Calculated properties

[r²SCAN] Ti3Rh5Pd in P63/mcm: ⟨V_Bader⟩(Ti) = 9.1 Å3, ⟨V_Bader⟩(Rh) = 17.2 Å3, ⟨V_Bader⟩(Pd) = 16.5 Å3
[r²SCAN] Ti2TaSn in P4/mmm: nearest-neighbour Ti–Ta distance = 2.82 Å, nearest-neighbour Ti–Sn distance = 2.92 Å
[r²SCAN] K3Bi2(PO4)3 in C2/c: G = 33.5 GPa, Young's modulus = 83.7 GPa, Poisson coefficient = 0.25, ρ = 4.79 g/cc, bulk modulus = 52.8 GPa, universal anisotropy = 0.68
[r²SCAN] Co6Ni3Ir in P21/m: saturation magnetisation μ_0M_s = 1.48 T, spin polarisation at the Fermi level = -53 %
[r2SCAN+U] RbBiCoF6 in P3: Co-site μ_spin magnitude (incl. SOC) = 2.63 Bohr magnetons, net spin moment μ_S from a spin-orbit calculation = 3.00 μB per formula unit
[r2SCAN+rVV10] Rb2SnTe2Se in P-1: m_h at 2° to [100] = 1.4 m_e, hole eff. mass (10° from ab-plane normal) = 5.2 m_e, hole mass m_h along the reciprocal axis b* = 10 m_e
[r2SCAN+rVV10] Y5Sb3S in P63/mcm: theoretical band gap E_g = 0.00 eV
[r2SCAN+U] Rb3HgNi2F9 in P-3m1: occupation n_2p per F atom = 5.8, mean energy of the filled fluorine 2p states measured from the valence band edge = -2.39 eV
[r²SCAN] AmZnPO in R-3m: occupation n_3p per P atom = 4.4, phosphorus 3p band centre (filled states only, Fermi level at zero) = -2.96 eV, occupation n_2p per O atom = 4.7, oxygen 2p band centre (filled states only, Fermi level at zero) = -4.19 eV
[r²SCAN] La3Mg4Ir4 in Immm: real part of the dielectric function at 633 nm = -1.3, optical dielectric constant (imaginary part, 633 nm) = 27
[r²SCAN] BaHCl3 in P21/c: r²SCAN bandgap excluding SOC = 6.15 eV
[r²SCAN] ordered MgGa0.5Al4.5 in P4/mmm: volume-normalised absorption cross-section of a small spherical particle in water over 400–700 nm = 3.0 μm²/μm³, volume-normalised absorption cross-section of a small spherical particle in water over 700–1350 nm = 1.2 μm²/μm³
[r²SCAN] Hf6C3O2N in C2/m: reflectivity (450 nm) = 39 %, reflectivity (550 nm) = 69 %, reflectivity (633 nm) = 71 %, reflectivity (650 nm) = 72 %
[r2SCAN+rVV10] NaTl2AsCl6 in R-3: ⟨q_Bader⟩(Na) = 0.88 e, ⟨q_Bader⟩(Tl) = 0.79 e, ⟨q_Bader⟩(As) = 1.39 e, ⟨q_Bader⟩(Cl) = -0.64 e
[r2SCAN shifted to the HSE06 gap] Li8CeS6 in R-3: n_⊥c (λ = 589 nm) = 2.30, refractive index at 589 nm for light polarized along c = 2.35
[r2SCAN+rVV10] NiN2S2 in C2/m: band-gap shift per unit pressure = -21.9 meV/GPa, theoretical slope of E_g versus the natural logarithm of volume = 0.27 eV, theoretical hydrostatic deformation potential of the lowest direct gap (dE/d ln V) = -0.16 eV, bulk modulus = 12.2 GPa
[r²SCAN] Sc2MgAl9 in P4/mmm: magnitude of e²qQ/h at the Mg site = 2.10 MHz, frequency of the uppermost Mg NQR line = 0.629 MHz
[r2SCAN+U] CsMn2V2O7Cl in Pma2: G = 17.9 GPa, Young's modulus = 47.2 GPa, Poisson coefficient = 0.32, ρ = 3.72 g/cc, bulk modulus = 42.4 GPa, universal anisotropy = 1.6
[r²SCAN] SmAg2Si2 in I4/mmm: bulk modulus = 105 GPa
[r2SCAN+U] TlCuGaF6 in C2: nearest-neighbour Ga–F distance = 1.86 Å, nearest-neighbour Cu–F distance = 1.94 Å, nearest-neighbour Tl–F distance = 2.72 Å
[r²SCAN] KPt6AgB2 in P6/mmm: nearest-neighbour Pt–B distance = 2.17 Å, nearest-neighbour K–Ag distance = 2.79 Å
[r2SCAN+rVV10] Pb2Bi2Se2S3 in P-3m1: occupation n_6s per Pb atom = 1.9, mean energy of the filled lead 6s states measured from the valence band edge = -7.25 eV, occupation n_6p per Pb atom = 1.5, occupation n_6s per Bi atom = 2.0, mean energy of the filled bismuth 6s states measured from the valence band edge = -10.45 eV, occupation n_6p per Bi atom = 2.3
[r2SCAN+U+rVV10] K3WBr2Cl6 in C2/m: on-site magnetic moment m_W = 0.65 Bohr magnetons
[r²SCAN] ScZr4Ti in C2/c: L* = 81, a* = 0.00, colour coordinate b* = 2, C* (CIELAB color) = 2